Computed values

amorphous indium gallium zinc oxide with an atomic ratio of In:Ga:Zn = 4:2:3, O atom (bonded to 1 In and 2 Zn at 1.89 to 2.04 Å), defect-free quenched configuration #2 by HSE06 on r2SCAN geometries (remark: such values missed their lab check; a learned potential made the glass) => oxygen-17 quadrupolar coupling C_Q 4.11 MHz
gas-phase reaction GeCl(OiPr)3 → GeCl(OiPr)2 + OiPr by a collision-limit estimate on r2SCAN-D4//PBE0-D3(BJ) (remark: not checked against measurements) => log10 of the upper-bound first-order rate constant (s⁻¹) in the high-pressure limit at 200 °C -17.5, log10 of the upper-bound first-order rate constant (s⁻¹) in the high-pressure limit at 300 °C -10.7, log10 of the upper-bound first-order rate constant (s⁻¹) in the high-pressure limit at 400 °C -6.0